Simulation summary

Calculations on rhombohedral Cu2Sc3GaO8 (R-3m, No. 166) (+3% biaxial strain in the (11-20) plane, other dimensions held) with GGA-PBE (remark: doubtful) yield a density of states within about 0.4 eV of the Fermi level of 0.496 states/eV per atom, a spin polarisation near the Fermi level of -75.35 % and an energy relative to the unstrained cell of 18.47 meV/atom. Calculations on V2TaMoP4 (P-6m2) with revPBE yield a density of states within about 0.4 eV of the Fermi level of 0.416 states/eV per atom. Calculations on trigonal ZrTa5C6 (P-3m1, No. 164) (+2% uniaxial strain along [11-20]) with GGA-PBEsol yield a density of states within about 0.4 eV of the Fermi level of 0.299 states/eV per atom, an energy relative to the unstrained cell of 6.764 meV/atom and a uniaxial stress, positive in tension of 9.579 GPa. Calculations on TaW3S8 (Pmm2) (at 8 GPa) with PBE+D3(BJ) yield a density of states within about 0.4 eV of the Fermi level of 0.217 states/eV per atom.